Formula	Space group	Method	Remark	Electron effective mass [m_e]
Na2MnSnS4	I-4	PBEsol	-	1.28
Cs2KBr3	P-3m1	PBEsol	-	0.37
K5RbAu4BrCl	Imm2	PBEsol	doubtful: the gap is so narrow that the bands may be inverted	0.30
Cd3Zn3S5Se	P3m1	r2SCAN	-	0.16
MgAt2	P42/nmc	r2SCAN+D3(BJ)	-	0.21
SrTaNO2	I4cm	HSE06	-	0.55
TiSi5C6	R3	GFN1-xTB (tight binding)	doubtful	8.65
SrCa3N2F2	R-3m	r2SCAN+D3(BJ)-ATM	-	0.44
YLuO2H2	P-4m2	vdW-DF2	-	0.75
Cs2SiAsP	Ima2	r2SCAN+D4	-	0.57
NaCaCdInBr6	R3	r2SCAN	-	0.66
RbRhS2	R3m	MS1	-	0.48